Crystal & Symmetry & Functional & Remark & Energy of mixing from Mn6GeGa and Fe6GeGa in the Amm2 structure [meV/atom] \\
\hline
Fe5GaGeMn & Amm2 & DFT-r2SCAN & doubtful: it includes the strain energy of another functional's geometry & 10.58 \\